Calculated properties

monoclinic LaScBr4Cl2 (No. 6), -1.5% uniaxial strain along [001] by PW91 (remark: doubtful: the cell may not be fully relaxed) -> harmonic mean of the directional hole effective masses 2.157 mₑ